Calculated properties

At the LAK on r2SCAN geometries level, an O atom (bonded to 2 In and 1 Ga; 3.32 Å from the defect) at an O vacancy (charge 0; the missing O was bonded to 2 In and 1 Ga; nearest metals In at 1.7 Å, In at 1.9 Å, Ga at 2.0 Å, In at 3.6 Å and In at 3.8 Å) in amorphous indium-gallium oxide (2:1 In:Ga) (remark: such values missed their lab check; a learned potential made the glass) shows a NQCC C_Q for ¹⁷O of 4.46 MHz.
At the LAK on r2SCAN geometries level, an O atom (bonded to 4 Zn at 1.93 to 2.04 Å) in amorphous gallium-zinc oxide (1:5 Ga:Zn) (no defects, quench #5) (remark: such values missed their lab check; a learned potential made the glass) shows a NQCC C_Q for ¹⁷O of 1.60 MHz.
According to PBE0-D3(BJ)//ωB97X-D3(BJ), gaseous Zr(NMe2)3(OSiH3) (name: tris(dimethylamido)(siloxo)zirconium) (remark: not checked against measurements; the ion is at best metastable) has an adiabatic electron affinity of -0.27 eV and a vertical detachment energy (VDE) of the anion of 0.73 eV.
According to HSE06 ΔSCF on r2SCAN geometries, the complex formed by antisite As on the B sublattice and a B vacancy in c-boron arsenide (charge -1, atom: As with 3 B at 2.07 Å, 2.0 Å from the defect) (remark: such values missed their lab check; one k-point can split like atoms by about 0.3 eV) has a change in arsenic 3d binding energy from its perfect-crystal value of -1.79 eV.
At the HISS level, the complex formed by a substitutional Bi impurity and the Si self-interstitial in diamond cubic silicon (net magnetization 1 μB (q = 0), 0 μB (q = -1)) (remark: it has rearranged away from the named sites; such values missed their lab check) shows a FWHM at 0 K of the luminescence from electron capture by a centre of charge 0 of 0.06 eV and an emission bandwidth at 0 K for hole capture by a center of charge -1 of 0.07 eV.
According to ωB97M-V//r2SCAN+rVV10, the reaction PH2C(CH3)3(g) → PHC(CH3)3* + H* (dissociative adsorption; PHC(CH3)3 goes to the Ga atom and H to the As atom) at two bonded surface atoms (bare Ga and bare As) on clean GaAs(111)A-2×2 (1.66 nm² cell) (remark: not checked against measurements) has a reactant adsorption energy (negative if bound) of -0.90 eV and an energy change on going from the separated reactants to the product of -0.42 eV.
According to ωB97M-V//ωB97X-D3(BJ), the gas-phase dissociation SnF(hmds) → Sn(hmds) + F (hmds: bis(trimethylsilyl)amido) (remark: not checked against measurements) has a ΔE_diss(0 K) of 5.28 eV.
According to HISS, a Ga dangling bond (backed by three N) with added O near the interface of Si3N4 on the polar faces of GaN (0.6 Å into the GaN from interface 1, the Ga face, (0001), of GaN against Si3N4) (remark: one site in one model; shallow levels aren't counted; a lower structure may be missing; the passivant also bonds to other atoms) has a stable charge state q for EF anywhere in the GaN band gap of -1 e.
According to rev-vdW-DF2, a bilayer of boron phosphide on WSSe (S-W-Se from the bottom) midway between AbA Bc and AbA Ca stacking (stacking listed bottom to top, anions in uppercase, layers strained to a common in-plane lattice constant) (remark: not checked against measurements; sensitive to the choice of valence shells) has an E − E(AbA Bc) of 31.03 meV per unit cell and a vertical distance between the nearest atomic planes of adjacent layers of 3.553 Å.
At the G0W0 from r2SCAN + r2SCAN relaxation energies level, interstitial Co in HfSiO4 (I41/amd) (remark: a lower state may be missing; less sure for a partly filled d or f shell; the host's gap may be too narrow; not converged with the cell's size; not checked against measurements) shows a charge-state transition level (0/-) referenced to the VBM of 6.05 eV and a charge-state transition level (-/3-) referenced to the VBM of 7.05 eV.
According to HSE06 on r2SCAN geometries, an O atom (bonded to 2 Ga and 2 Zn; 3.06 Å from the defect) at an O vacancy (charge +2; the missing O was bonded to 2 Ga and 1 Zn; nearest metals Zn at 1.5 Å, Ga at 2.1 Å, Ga at 2.9 Å, Zn at 3.1 Å and Ga at 3.3 Å) in amorphous gallium-zinc oxide (1:1 Ga:Zn) (remark: such values missed their lab check; a learned potential made the glass; includes a lasting rearrangement of the glass) has a NQCC C_Q for ¹⁷O of 2.22 MHz.
At the rev-vdW-DF2//r2SCAN+rVV10 level, the reaction Al(PEt3)2* + 3 F* → Al vacancy + AlF3(PEt3)2(g) at a top Al atom (originally bonded to 3 O and 3 F) on fluorinated α-Al2O3(0001) with 15.3 F/nm² (cell area 1.37 nm²) (remark: not checked against measurements; a state may be metastable) shows a desorption energy of the etching product of 2.31 eV.
According to RPBE//r2SCAN+rVV10, the reaction AsH3(g) + Cl* → AsH2* + HCl(g) (exchange with a surface group; the molecule's H atom bonds to the surface group's Cl atom, and the rest of the molecule stays on the surface) at a surface Ga atom on otherwise pristine GaP(110) surface (next to one H-capped P atom, supercell area 1.25 nm²) (remark: not checked against measurements; the barrier may be largely the molecule's release from another site) has an activation energy from the adsorbed state of 1.12 eV, an E(TS) − E(separated reactants) of 0.87 eV, a reverse barrier height measured from the adsorbed product state of -0.01 eV and an overall ΔE‡ including the desorption step (greatest rise from any state to any that follows it) of 1.13 eV.
At the r²SCAN level, Zn on Hf's site near the interface of amorphous HfO2 on amorphous InGa3Zn2O8 (1.0 Å into the amorphous HfO2 from interface 1, at a site bonded to 5 O) (remark: one site in one model; a metastable level in HSE06; the glass itself may hold the carrier; involves a charge at which the stack's own anions bond to each other; the same calculation in HSE06 missed its lab check) shows a (0/-1) charge transition level above the a-InGa3Zn2O8 VBM of 1.40 eV.
According to DD-PBE0 on HSE06 geometries, the complex formed by Ca replacing Ga and Cl replacing O in beta-gallium oxide (C2/m) (charge +2, spin 1, on the Ga site with 4 O at a mean 1.84 Å and the O site with 3 Ga at a mean 1.91 Å, about C1 symmetry) has a net spin magnetization summed over all Ca sites of 0.01 electrons, a net spin magnetization summed over all Cl sites of 0.01 electrons, a net spin magnetization summed over all Ga sites of -0.04 electrons and a net spin magnetization summed over all O sites of 2.03 electrons.
According to r2SCAN+rVV10, layered hexagonal (held flat) AlN with Mg on 25% of the cation sites and Zr on 25% of the cation sites, with the dopants filling adjacent basal planes in turn (unstrained Al24Mg12Zr12N48 supercell) has an effective coordination number of magnesium of 4.4, a mean bond length of magnesium atoms of 2.091 Å, an effective coordination number of zirconium of 4.7, a mean bond length of zirconium atoms of 2.090 Å, an effective coordination number of aluminum of 4.6 and a mean bond length of aluminum atoms of 2.001 Å.
According to ωB97M-V/SMD//B3LYP-D4, Si–Si cleavage through NH3-assisted water attack on SiH2F-SiH3 (a molecular model of silicon) in aqueous solution (3 additional explicit H₂O, etchant at 1 mol L⁻¹, associative reaction path) (remark: this method missed its lab check; in ωB97M-V/SMD it lies below a neighboring minimum, so is no barrier from that side) has a free energy of the H-transfer transition state TS3 relative to the isolated reactants at 25 °C of 25.5 kJ/mol.
According to HSE06, an N dangling bond (backed by two Si and one Ga) with added F near the interface of Si3N4 on the polar faces of Al0.25Ga0.75N (1.4 Å into the amorphous Si3N4 from interface 1, the metal face, (0001), of Al0.25Ga0.75N against Si3N4) (remark: one site in one model; the site was built around H, so may be tight; a lower structure may be missing; the passivant doesn't stay bonded at the defect; the defect moves or rebonds away from this site; not checked against measurements) has a fluorine binding energy (positive when bound, relative to the free atom) for a charge-conserving reaction at q = -1 of 1.78 eV, an energy gain on capture of a neutral F atom from vacuum (Fermi level at the centre of the Al0.25Ga0.75N gap, positive if exothermic) of 1.78 eV and a binding energy relative to an isolated F atom with the Fermi level at the conduction band minimum of Al0.25Ga0.75N (positive = bound) of 2.80 eV.
According to PBE0-D3(BJ) on r2SCAN+rVV10 geometries, the reaction Al-O + HF → Al-F + H-O of one molecule with one Al-O bond in amorphous LaAlO3 (at one 1.77 Å bond picked as typical, with the attacked Al bonded to 4 O, and the leaving O to 1 Al and 3 La at angles of 98°, 101° and 139° to the bond) (remark: the same calculation in r2SCAN+rVV10 missed its lab check on reaction energies; a learned potential made the glass; other bonds change too; the search is unsure in glasses with a metal; the molecule falls apart with no barrier; the attacked bond doesn't fully break; includes a lasting rearrangement of the glass) has a ΔrE relative to the infinitely separated molecule and glass, negative if exoergic of -0.19 eV.
At the r2SCAN+rVV10//rev-vdW-DF2 level, the reaction Cu(cyclo[CCH2CH2CHCHCH2CH2CH])* → Cu* + cyclo[CCH2CH2CHCHCH2CH2CH]* on Al/Cu-terminated θ-CuAl2(101) (remark: this method puts whole depositions too far uphill) shows a ΔE_rxn (species adsorbed separately) of -0.12 eV.
According to LAK on r2SCAN geometries, an O atom (bonded to 3 Ga; 3.04 Å from the defect) at an O vacancy (charge 0; the missing O was bonded to 3 Ga; nearest metals Ga at 1.4 Å, Ga at 1.6 Å, Ga at 2.6 Å, Ga at 3.3 Å and Ga at 3.3 Å) in amorphous gallium-zinc oxide (5:1 Ga:Zn) (remark: such values missed their lab check; a learned potential made the glass; includes a lasting rearrangement of the glass) has a NQCC C_Q for ¹⁷O of 5.51 MHz.
According to transition-state theory on PBEsol with r2SCAN+rVV10's prefactor, Au/Cu(110) (single adatom) (remark: the same calculation in r2SCAN+rVV10 missed its lab check on barriers) has a single-path hopping rate in the most favorable direction at 25 °C of 130000 s⁻¹, a single-path hopping rate in the most favorable direction at 100 °C of 3.5e+06 s⁻¹, a single-path hopping rate in the most favorable direction at 250 °C of 1.4e+08 s⁻¹ and a single-path hopping rate in the most favorable direction at 400 °C of 1.1e+09 s⁻¹.
At the r2SCAN with a full core hole level, an O atom (neighbours In at 2.13 Å (which has 6 O), In at 2.17 Å (5 O), In at 2.27 Å (6 O), In at 2.27 Å (6 O)) in amorphous indium-zinc oxide (1:2 In:Zn) (pristine, quenched model 3, 1 eV broadening, energies calibrated against the measured ZnO peak) (remark: not checked against measurements; a learned potential made the glass) shows a cross section at the 1st of 3 maxima in the O K-edge NEXAFS spectrum of 1.10 Mb, a σ_peak (O K-edge, 2nd of 3 peaks) of 1.05 Mb and an oxygen K-edge X-ray absorption cross section at peak 3 of 3 of 0.36 Mb.
At the HSE06 on r2SCAN geometries level, an O atom (of a hydroxyl; neighbours Ga at 1.95 Å (which has 5 O), In at 2.18 Å (6 O), In at 2.51 Å (5 O); H at 0.982 Å; 0.98 Å from the defect) at interstitial H (charge -1; as a hydroxyl; nearest metals Ga at 2.5 Å, In at 2.6 Å, In at 2.7 Å, In at 3.0 Å and In at 3.2 Å) in amorphous phase of In-Ga-Zn-O with 2:3:1 cation stoichiometry (remark: such values missed their lab check; a learned potential made the glass; it may ionize in a larger cell; metals trap two of the electrons, and in HSE06 such forms are almost never as stable as charge +1; the sign means little, as η is near 1) shows a NQCC C_Q for ¹⁷O of 5.96 MHz and an asymmetry ηQ of the quadrupole coupling tensor of 0.92.